compound	symmetry	system	theory	remark	Hf-177 isotropic HFCC [MHz]	¹⁷⁷Hf dipolar HFC A_dip (A∥ = A_iso + 2A_dip) [MHz]
monoclinic HfO2	-	C–Ca complex (C_O–Ca_Hf), charge -1, spin 1/2, on the O site with 3 Hf at a mean 2.08 Å, about C1 symmetry, nucleus: Hf with 7 O at 2.04 to 2.23 Å, 3.11 Å from the atom with the most spin	PBEsol on HSE06 geometries	the isotropic part lacks core polarization	28.0	2.01
HfSiO4	I41/amd	B–Y complex (B_Si–Y_Hf), charge -1, spin 1/2, about Cs symmetry, nucleus: Hf with 8 O at 2.10 to 2.26 Å, 4.19 Å from the atom with the most spin	r²SCAN on HSE06 geometries	the isotropic part lacks core polarization	23.7	4.63